Simulation summary

[DFT-LDA] Bi2CuIn2 (C2/c, monoclinic) (remark: doubtful): density of states within about 0.4 eV of the Fermi level = 0.378 states/eV per atom
[r2SCAN+rVV10] Br2CdCl2Rb2 (I4/mmm, tetragonal), neutral Br vacancy, 35-atom supercell (remark: doubtful): net spin moment of the cell = 0.500 μB, largest spin moment on one atom = 0.108 μB
[r²SCAN] AgInSe2 (R-3m, rhombohedral), Co on the Ag site, 1 out of 7: substitution energy = 1.33 eV
[PET-MAD-S 1.6 (machine-learned potential)] Ga7PAs2Sb4 (Cm), Si substituting for As (site 2 of 2), 1 in 6: substitution energy = 1.06 eV